First-principles data

1. NiCo2Y3 in P4/mmm: PBEsol electronic DOS in a window of about ±0.4 eV centered on the Fermi energy 0.635 states/eV per atom, spin polarization P close to the Fermi level -5.43 %, largest local magnetic moment (spin contribution) 0.686 μ_B
2. WNb3 in Pm-3n: AM05 electronic DOS in a window of about ±0.4 eV centered on the Fermi energy 1.208 states/eV per atom
3. Bi5Sn2Hf4Sb in Fmm2: PBEsol electronic DOS in a window of about ±0.4 eV centered on the Fermi energy 0.411 states/eV per atom, Hill shear modulus 41.76 GPa, E_Hill 108.0 GPa, maximum phonon frequency at Γ (simulation cell) 188.3 cm⁻¹, mixing energy relative to Hf2SnSb3 and Hf2SnBi3 in the P-4m2 structure 12.93 meV per atom, νH 0.293
4. GaAgTi in Amm2: LDA electronic DOS in a window of about ±0.4 eV centered on the Fermi energy 0.746 states/eV per atom
5. AgNiSr2Si6 in Amm2: HSE06 electronic DOS in a window of about ±0.4 eV centered on the Fermi energy 0.257 states/eV per atom, Hill shear modulus 47.07 GPa, E_Hill 118.8 GPa, maximum phonon frequency at Γ (simulation cell) 372.7 cm⁻¹, mixing energy relative to SrAgSi3 and SrNiSi3 in the I4mm structure -7.471 meV per atom, νH 0.262
6. Al2W2Nb3Ti in I4mm: LDA (VWN) electronic DOS in a window of about ±0.4 eV centered on the Fermi energy 0.664 states/eV per atom
7. Rh2YLa in Pm: PBEsol electronic DOS in a window of about ±0.4 eV centered on the Fermi energy 0.487 states/eV per atom, maximum phonon frequency at Γ (simulation cell) 164.4 cm⁻¹, mixing energy relative to LaRh and YRh in the Cmcm structure 7.195 meV per atom
8. CoTiSi in P4/nmm: OFR2 electronic DOS in a window of about ±0.4 eV centered on the Fermi energy 0.694 states/eV per atom
9. Ga3NSb2 in Pmm2, in the Ga3NAs2 lattice: rev-vdW-DF2 electronic DOS in a window of about ±0.4 eV centered on the Fermi energy 0.199 states/eV per atom
10. In4SiGeS2Te4 in Amm2, pressure: 0.5 GPa: PBEsol electronic DOS in a window of about ±0.4 eV centered on the Fermi energy 0.394 states/eV per atom
11. TaV2N3 in P31m: HSE06 electronic DOS in a window of about ±0.4 eV centered on the Fermi energy 0.264 states/eV per atom
12. GaGd3O in Pm-3m: HSE06 (remark: not the ground state) electronic DOS in a window of about ±0.4 eV centered on the Fermi energy 0.481 states/eV per atom, spin polarization P close to the Fermi level 43.10 %, largest local magnetic moment (spin contribution) 7.161 μ_B
13. SnCuAuPd in P-1: LDA electronic DOS in a window of about ±0.4 eV centered on the Fermi energy 0.423 states/eV per atom
14. Sn3Bi2As6 in R3m: LDA electronic DOS in a window of about ±0.4 eV centered on the Fermi energy 0.273 states/eV per atom
15. Ir3Si2 in C2/m: r2SCAN electronic DOS in a window of about ±0.4 eV centered on the Fermi energy 0.205 states/eV per atom
16. AlB2-type TiB2 in P6/mmm: r2SCAN electronic DOS in a window of about ±0.4 eV centered on the Fermi energy 0.135 states/eV per atom, polarization-averaged intraband plasma energy 3.705 eV, basal-plane Drude plasma energy ħω_p 3.797 eV, directionally averaged resistivity–mean free path product 22.78 10⁻¹⁶ Ω m², basal-plane ρλ 20.92 10⁻¹⁶ Ω m², ρλ figure of merit for c-axis transport 27.70 10⁻¹⁶ Ω m²
17. Pt3Se8 in R-3: PBEsol electronic DOS in a window of about ±0.4 eV centered on the Fermi energy 0.524 states/eV per atom
18. Ir3Ru2NiSc6 in C2/m: vdW-DF2 electronic DOS in a window of about ±0.4 eV centered on the Fermi energy 0.414 states/eV per atom
19. Ag4Pd5 in I4/mmm: LDA electronic DOS in a window of about ±0.4 eV centered on the Fermi energy 0.737 states/eV per atom
20. MnZn3N in P4/mmm: PBEsol+SOC electronic DOS in a window of about ±0.4 eV centered on the Fermi energy 0.407 states/eV per atom, largest local magnetic moment (spin contribution) 2.887 μ_B, maximum magnitude of the site-projected orbital moment 0.030 μ_B
21. Al2RuTi3 in P4/mmm: PBEsol electronic DOS in a window of about ±0.4 eV centered on the Fermi energy 0.947 states/eV per atom, maximum phonon frequency at Γ (simulation cell) 341.6 cm⁻¹
22. Pd5Sn7 in I4mm, -3% uniaxial strain along [100]: r2SCAN+SOC electronic DOS in a window of about ±0.4 eV centered on the Fermi energy 0.348 states/eV per atom
23. Bi3GaIn2Cd3S3 in Cm: HSE06 electronic DOS in a window of about ±0.4 eV centered on the Fermi energy 0.049 states/eV per atom
24. Pt2SnS2Te4 in C2/m: HSE06+D3(BJ) electronic DOS in a window of about ±0.4 eV centered on the Fermi energy 0.190 states/eV per atom